Formula, Space group, Theory, Result
orthorhombic LiMg2Ga3 intermetallic, Cmmm, r²SCAN, magnetic moment per atom 0.00 Bohr magnetons per atom
tetragonal CaMnSn intermetallic, P4/nmm, r2SCAN+rVV10, largest local moment 4.11 μB; magnetisation μ_0M 0.00 T; energy of the lowest non-ferromagnetic order relative to the ferromagnetic state -226 meV per magnetic atom
hexagonal lanthanum carbide (LaC6), P6/mmm, GGA-PBEsol, magnetic moment per atom 0.00 Bohr magnetons per atom
triclinic lithium chromium fluoride (Li9Cr2F15), P-1, r2SCAN+U, mass density 3.07 g/cm³; energy relative to the most stable decomposition products 14 meV per atom